## SnGe11Si2 (R3m), at 6 GPa
hybrid DFT (HSE06) results
calculated lowest direct bandgap: 0.584 eV

## SrCaS2O8 (R-3)
HSE12 results
calculated lowest direct bandgap: 8.611 eV

## triclinic C30H36Br2N2O4 (P-1), at 0.5 GPa
optB88-vdW results
calculated lowest direct bandgap: 1.799 eV

## Al4ZrGeO10 (Amm2)
DFT (r2SCAN) results
calculated lowest direct bandgap: 4.718 eV

## monoclinic barium lanthanum tantalum oxide Ba2LaTaO6 (C2/m), -1% uniaxial strain along [100]
hybrid DFT (HSE06) results
calculated lowest direct bandgap: 5.199 eV

## CH4N2O (Pnma)
HSE06+D3 results
calculated lowest direct bandgap: 6.904 eV

## trigonal Hg6 S5 Se1 (P31m), on the lattice of Cd6S5Se
EV93 results
remark: doubtful: the gap is so narrow that the bands may be crossed or inverted
calculated lowest direct bandgap: 0.046 eV

## trigonal ordered Mg0.375Hg0.625S0.875Se0.125 (P3m1), on the lattice of Cd3Hg5S7Se
DFT (r2SCAN) results
remark: doubtful: the gap is so narrow that the bands may be crossed or inverted
calculated lowest direct bandgap: 0.035 eV

## triclinic C9H5N (P-1), at 1 GPa
r2SCAN+D4 results
calculated lowest direct bandgap: 3.113 eV

## C6N6Se3 (P21/m)
DFT (LDA) results
calculated lowest direct bandgap: 0.654 eV

## tetragonal barium lead aluminum sulfide BaPbAl4S8 (P422), +3% biaxial strain in the (100) plane
DFT (r2SCAN) results
calculated lowest direct bandgap: 3.496 eV

## cubic lithium vanadium ruthenium silicide LiVRuSi (F-43m)
hybrid DFT (HSE06) results
calculated lowest direct bandgap: 1.510 eV
hole effective mass (harmonic mean over directions): 0.595 m_e

## rhombohedral Al1 As1 Ga6 P6 (R3m), at 2 GPa
hybrid DFT (HSE06) results
calculated lowest direct bandgap: 2.311 eV

## tetragonal Br1 Cl3 Cs2 Ge1 (I4mm)
WC results
calculated lowest direct bandgap: 1.403 eV

## β-SnS (Cmcm), +3% biaxial strain in the (001) plane, other dimensions held
hybrid DFT (HSE06) results
calculated lowest direct bandgap: 1.336 eV
strain energy per atom: 7.996 meV/atom
average in-plane stress (tensile positive): 1.582 GPa
lab value: unstrained SnS (orthorhombic, Pnma): smallest direct gap = 1.3 eV (bulk)

## trigonal ordered CaZn2S2.5Te0.5 (P3)
hybrid DFT (HSE06) results
calculated lowest direct bandgap: 2.950 eV

## rhombohedral aluminum gallium lead bromide AlGaPbBr6 (R3), +1% uniaxial strain along [11-20], other dimensions held
rev-vdW-DF2 results
calculated lowest direct bandgap: 2.556 eV

## delafossite CuAlO2 (R-3m), +2% uniaxial strain along [0001], other dimensions held
DFT (LDA) results
calculated lowest direct bandgap: 2.570 eV

## rhombohedral bismuth aluminum bromide BiAlBr6 (R-3)
DFT-PBEsol results
calculated lowest direct bandgap: 2.558 eV

## trigonal ordered Ga0.75Al0.25Se0.5S0.5 (P3m1), +1.2% uniaxial strain along [1-100]
HSEsol results
calculated lowest direct bandgap: 2.344 eV

## tetragonal ordered SrSe0.8Te0.2 (I4/m)
r2SCAN+rVV10 results
calculated lowest direct bandgap: 2.761 eV

## triclinic Hf1 S5 Te1 Zr2 (P1)
optPBE-vdW results
calculated lowest direct bandgap: 1.139 eV

## MgCdAgInS4 (Cm)
TPSS results
calculated lowest direct bandgap: 0.570 eV

## orthorhombic scandium bismuth oxide ScBiO4 (Cmmm), +1% biaxial strain in the (010) plane, other dimensions held
MN12-SX results
calculated lowest direct bandgap: 1.965 eV
median energy of optical excitations: 8.190 eV